- rutile titanium dioxide, Sn substituting for Ti, under the most favourable growth conditions for the dopant, Δμ_Sn = 0 eV and Δμ_Ti = -4.35 eV relative to the elemental phases: r2SCAN with HSE06 band edges (remark: not checked against measurements) formation energy in the 0 charge state with the Fermi level at the valence band maximum 0.32 eV, formation energy (EF = Eg/2) 0.32 eV
- MgO (magnesium oxide) [#225], Ce substituting for Mg, under the most favourable growth conditions for the dopant, Δμ_Ce = -0.3 eV and Δμ_Mg = -0.03 eV relative to the elemental phases: r2SCAN with HSE06 band edges (remark: an unsure finite-size correction; not checked against measurements) formation energy in the +2 charge state with the Fermi level at the valence band maximum -4.67 eV, formation energy (EF = Eg/2) 1.87 eV
- zinc blende Ge0.5Si0.5, interstitial Ni atom, growth conditions chosen to minimise the dopant's formation energy, Ni chemical potential -1.05 eV referenced to the element: r2SCAN with HSE06 band edges (remark: a lower state may be missing; not checked against measurements) formation energy in the 0 charge state with the Fermi level at the valence band maximum 2.17 eV, formation energy (EF = Eg/2) 2.17 eV
- c-silicon, interstitial Co atom, growth conditions chosen to minimise the dopant's formation energy, Co chemical potential -1.23 eV referenced to the element: r2SCAN with HSE06 band edges (remark: a lower state may be missing) formation energy in the +1 charge state with the Fermi level at the valence band maximum 1.93 eV, formation energy in the 0 charge state with the Fermi level at the valence band maximum 2.72 eV, formation energy in the -1 charge state with the Fermi level at the valence band maximum 3.79 eV, formation energy (EF = Eg/2) 2.50 eV
- wurtzite indium nitride, interstitial Si atom, with Δμ_Si = -2.71 eV relative to the elemental phase: r2SCAN with HSE06 band edges + a hydrogenic model with r2SCAN's band mass (remark: an unsure finite-size correction; a lower state may be missing; not checked against measurements) formation energy in the +3 charge state with the Fermi level at the valence band maximum 0.83 eV, formation energy in the +2 charge state with the Fermi level at the valence band maximum 1.47 eV, formation energy in the +1 charge state with the Fermi level at the valence band maximum 2.12 eV, formation energy in the 0 charge state with the Fermi level at the valence band maximum 2.79 eV
- ordered Hf0.5Zr0.5O2 [#4], N substituting for O, chemically ordered alloy, host site 2a with 2 Zr/1 Hf/1 O coordination, d_avg = 2.21 Å, in the growth limit that most favors the defect, μ_N = -1.03 eV and μ_O = -4.13 eV vs. the elements: r2SCAN with HSE06 band edges (remark: not checked against measurements) formation energy in the +4 charge state with the Fermi level at the valence band maximum -3.38 eV, formation energy in the +3 charge state with the Fermi level at the valence band maximum -2.49 eV, formation energy in the +2 charge state with the Fermi level at the valence band maximum -1.05 eV, formation energy in the +1 charge state with the Fermi level at the valence band maximum 0.56 eV, formation energy in the 0 charge state with the Fermi level at the valence band maximum 2.23 eV, formation energy in the -1 charge state with the Fermi level at the valence band maximum 4.42 eV
- Pb2ZrTiO6 (PZT 50/50) [#160], Mo substituting for Pb, Wyckoff 3a site with 9 O neighbours, mean distance 2.77 Å, chemical potentials set to the elemental phases: HSE06 hybrid DFT (remark: a lower state may be missing; a hybrid suits this metal reservoir poorly; not checked against measurements) formation energy in the -2 charge state with the Fermi level at the valence band maximum 7.99 eV, formation energy in the -4 charge state with the Fermi level at the valence band maximum 14.84 eV
- normal spinel magnesium aluminate, B substituting for Al, under the most favourable growth conditions for the dopant, Δμ_B = -5.1 eV and Δμ_Al = -6.71 eV relative to the elemental phases: r2SCAN with HSE06 band edges (remark: the defect may not keep this charge in a larger cell; an unsure finite-size correction; not checked against measurements) formation energy in the +4 charge state with the Fermi level at the valence band maximum 1.59 eV
- cuprite cuprous oxide, interstitial F atom, growth conditions chosen to minimise the dopant's formation energy, F chemical potential -2.8 eV referenced to the element: r2SCAN with HSE06 band edges (remark: a lower state may be missing; not checked against measurements) formation energy in the -1 charge state with the Fermi level at the valence band maximum 1.88 eV, formation energy (EF = Eg/2) 0.86 eV
- 2H-WS2 [P63/mmc], interstitial Au, in the growth that favours it most, with chemical potentials relative to the elements of 0 eV for Au: r2SCAN+rVV10 with HSE06 band edges (remark: a lower state may be missing; not checked against measurements) formation energy in the +1 charge state with the Fermi level at the valence band maximum 2.23 eV, formation energy in the 0 charge state with the Fermi level at the valence band maximum 3.46 eV, formation energy in the -1 charge state with the Fermi level at the valence band maximum 4.73 eV, formation energy (EF = Eg/2) 3.02 eV
- hafnon (hafnium silicate), B substituting for Hf, under the most favourable growth conditions for the dopant, Δμ_B = -4.7 eV and Δμ_Hf = -9.45 eV relative to the elemental phases: r2SCAN with HSE06 band edges (remark: not checked against measurements) formation energy in the +3 charge state with the Fermi level at the valence band maximum 3.57 eV, formation energy in the +2 charge state with the Fermi level at the valence band maximum 4.12 eV, formation energy in the +1 charge state with the Fermi level at the valence band maximum 4.79 eV, formation energy in the -1 charge state with the Fermi level at the valence band maximum 7.18 eV, formation energy (EF = Eg/2) 3.56 eV
- rhombohedral antimony telluride, Mo substituting for Sb, under the most favourable growth conditions for the dopant, Δμ_Mo = -0.48 eV and Δμ_Sb = 0 eV relative to the elemental phases: r2SCAN+rVV10 with HSE06 band edges (remark: an unsure finite-size correction; a lower state may be missing; the defect may not keep this charge in a larger cell; not checked against measurements) formation energy in the -3 charge state with the Fermi level at the valence band maximum 3.06 eV
- tetragonal zirconia, interstitial F atom, growth conditions chosen to minimise the dopant's formation energy, F chemical potential -2.83 eV referenced to the element: r2SCAN with HSE06 band edges (remark: a lower state may be missing; not checked against measurements) formation energy in the +3 charge state with the Fermi level at the valence band maximum -2.62 eV, formation energy in the +1 charge state with the Fermi level at the valence band maximum 0.28 eV, formation energy in the 0 charge state with the Fermi level at the valence band maximum 3.22 eV, formation energy in the -1 charge state with the Fermi level at the valence band maximum 4.20 eV, formation energy (EF = Eg/2) 1.34 eV
- zinc blende gallium arsenide, interstitial Li atom, growth conditions chosen to minimise the dopant's formation energy, Li chemical potential -0.87 eV referenced to the element: r2SCAN with HSE06 band edges + a hydrogenic model with r2SCAN's band mass (remark: a lower state may be missing; not checked against measurements) formation energy in the 0 charge state with the Fermi level at the valence band maximum 1.19 eV
- wurtzite gallium nitride, Hg substituting for Ga, under the most favourable growth conditions for the dopant, Δμ_Hg = 0 eV and Δμ_Ga = -0.27 eV relative to the elemental phases: r2SCAN with HSE06 band edges (remark: not converged with the cell's size; not checked against measurements) formation energy in the 0 charge state with the Fermi level at the valence band maximum 5.35 eV, formation energy in the -1 charge state with the Fermi level at the valence band maximum 6.29 eV, formation energy (EF = Eg/2) 4.68 eV
- B-niobium pentoxide, F substituting for O, occupying the 8f lattice site, whose first shell has 2 niobium atoms at 1.94 Å on average, under growth best suited to forming it, with element-referenced chemical potentials of -3.88 eV (fluorine) and -3.19 eV (oxygen): r2SCAN with HSE06 band edges (remark: not checked against measurements) formation energy in the +1 charge state with the Fermi level at the valence band maximum -3.27 eV, formation energy (EF = Eg/2) -1.24 eV
- wurtzite cadmium selenide, Ru substituting for Cd, under the most favourable growth conditions for the dopant, Δμ_Ru = 0 eV and Δμ_Cd = -0.63 eV relative to the elemental phases: r2SCAN+rVV10 with HSE06 band edges (remark: not checked against measurements) formation energy in the +2 charge state with the Fermi level at the valence band maximum 1.17 eV, formation energy in the +1 charge state with the Fermi level at the valence band maximum 1.71 eV, formation energy in the 0 charge state with the Fermi level at the valence band maximum 2.60 eV, formation energy in the -1 charge state with the Fermi level at the valence band maximum 4.38 eV, formation energy (EF = Eg/2) 2.50 eV
- alpha-germanium, interstitial Fe atom, growth conditions chosen to minimise the dopant's formation energy, Fe chemical potential -0.11 eV referenced to the element: r2SCAN with HSE06 band edges (remark: an unsure finite-size correction; a lower state may be missing; not checked against measurements) formation energy in the +1 charge state with the Fermi level at the valence band maximum 2.26 eV, formation energy in the 0 charge state with the Fermi level at the valence band maximum 2.71 eV, formation energy in the -1 charge state with the Fermi level at the valence band maximum 4.04 eV, formation energy (EF = Eg/2) 2.64 eV
- zinc blende aluminum phosphide [#216], Ga substituting for Al, under the most favourable growth conditions for the dopant, Δμ_Ga = -1.05 eV and Δμ_Al = -1.49 eV relative to the elemental phases: r2SCAN with HSE06 band edges (remark: not checked against measurements) formation energy in the 0 charge state with the Fermi level at the valence band maximum 0.02 eV, formation energy (EF = Eg/2) 0.02 eV
- zinc blende gallium antimonide [#216], La substituting for Ga, Δμi = 0 for all elements, relative to the elemental phases: HSE06 hybrid DFT (remark: an unsure finite-size correction; not converged with the cell's size; a hybrid suits this metal reservoir poorly; not checked against measurements) formation energy in the +2 charge state with the Fermi level at the valence band maximum -0.20 eV
- monoclinic gallium oxide, interstitial Mn atom, growth conditions chosen to minimise the dopant's formation energy, Mn chemical potential -0.87 eV referenced to the element: r2SCAN with HSE06 band edges (remark: a lower state may be missing; not checked against measurements) formation energy in the +2 charge state with the Fermi level at the valence band maximum -3.38 eV, formation energy in the +1 charge state with the Fermi level at the valence band maximum 0.26 eV, formation energy (EF = Eg/2) 0.82 eV
- trigonal Te [P3121], Si on Te's site, in the growth that favours it most, with chemical potentials relative to the elements of -0.24 eV for Si and 0 eV for Te: r2SCAN+rVV10 with HSE06 band edges (remark: an unsure finite-size correction; not checked against measurements) formation energy in the -2 charge state with the Fermi level at the valence band maximum 1.90 eV, formation energy (EF = Eg/2) 1.28 eV
- ordered inverse spinel zinc orthostannate [#91], Ca substituting for Zn, substituting at Wyckoff site 4c with 4 O around it at a mean 1.99 Å, best-case growth environment for doping, Ca at -5.77 eV and Zn at -2.18 eV versus their elemental reservoirs: r2SCAN with HSE06 band edges (remark: not checked against measurements) formation energy in the 0 charge state with the Fermi level at the valence band maximum 0.57 eV, formation energy (EF = Eg/2) 0.57 eV
- ZnInGaO4 (indium gallium zinc oxide) [#160], Rh substituting for Zn, under the most favourable growth conditions for the dopant, Δμ_Rh = 0 eV and Δμ_Zn = -1.7 eV relative to the elemental phases: r2SCAN with HSE06 band edges (remark: the defect may not keep this charge in a larger cell; not checked against measurements) formation energy in the -1 charge state with the Fermi level at the valence band maximum 6.10 eV
- GeAsSe [Pnna], interstitial Cu, in the growth that favours it most, with chemical potentials relative to the elements of -0.12 eV for Cu: r2SCAN+rVV10 with HSE06 band edges (remark: a lower state may be missing; the defect may not keep this charge in a larger cell; not checked against measurements) formation energy in the +3 charge state with the Fermi level at the valence band maximum 0.24 eV, formation energy in the +2 charge state with the Fermi level at the valence band maximum -0.28 eV
- B3 aluminum arsenide, Cu substituting for Al, under the most favourable growth conditions for the dopant, Δμ_Cu = 0 eV and Δμ_Al = -1.24 eV relative to the elemental phases: r2SCAN with HSE06 band edges (remark: not checked against measurements) formation energy in the -2 charge state with the Fermi level at the valence band maximum 3.56 eV
- molybdenite (molybdenum disulfide) [#194], Pd substituting for Mo, under the most favourable growth conditions for the dopant, Δμ_Pd = -0.85 eV and Δμ_Mo = -2.79 eV relative to the elemental phases: r2SCAN+rVV10 with HSE06 band edges (remark: not checked against measurements) formation energy in the +1 charge state with the Fermi level at the valence band maximum 3.09 eV, formation energy in the 0 charge state with the Fermi level at the valence band maximum 3.23 eV
- wurtzite cadmium sulfide [#186], Hf substituting for Cd, under the most favourable growth conditions for the dopant, Δμ_Hf = -2.27 eV and Δμ_Cd = 0 eV relative to the elemental phases: r2SCAN+rVV10 with HSE06 band edges + a hydrogenic model with r2SCAN's band mass (remark: not checked against measurements) formation energy in the 0 charge state with the Fermi level at the valence band maximum 2.33 eV
- ordered InAs0.25P0.75 [#215], interstitial O atom, ordered alloy, under the most favorable growth conditions for the defect, Δμ_O = -3.27 eV relative to the elemental phase: r2SCAN+rVV10 with HSE06 band edges (remark: a lower state may be missing; not converged with the cell's size; not checked against measurements) formation energy in the +1 charge state with the Fermi level at the valence band maximum 2.08 eV
- ordered Ga0.125Al0.875N [#8], interstitial Mo atom, ordered structure, atoms exchanged with the bulk elements: HSE06 hybrid DFT (remark: a lower state may be missing; the guest may have taken a host atom's site; an unsure finite-size correction; a hybrid suits this metal reservoir poorly; not checked against measurements) formation energy in the +5 charge state with the Fermi level at the valence band maximum 0.24 eV
- 4H-silicon carbide, Au substituting for Si, Wyckoff site 2b, coordination number 4 with C ligands, mean distance 1.89 Å, optimal growth conditions for this dopant, elemental-referenced chemical potentials 0 eV (Au) and -0.59 eV (Si): r2SCAN with HSE06 band edges (remark: not checked against measurements) formation energy in the +2 charge state with the Fermi level at the valence band maximum 4.89 eV, formation energy in the +1 charge state with the Fermi level at the valence band maximum 5.20 eV, formation energy in the 0 charge state with the Fermi level at the valence band maximum 5.96 eV, formation energy in the -1 charge state with the Fermi level at the valence band maximum 7.71 eV, formation energy in the -2 charge state with the Fermi level at the valence band maximum 10.06 eV, formation energy (EF = Eg/2) 5.96 eV
- 2H-molybdenum diselenide [#194], C substituting for Mo, under the most favourable growth conditions for the dopant, Δμ_C = 0 eV and Δμ_Mo = -2.27 eV relative to the elemental phases: r2SCAN+rVV10 with HSE06 band edges (remark: the defect may not keep this charge in a larger cell; not checked against measurements) formation energy in the +2 charge state with the Fermi level at the valence band maximum 5.55 eV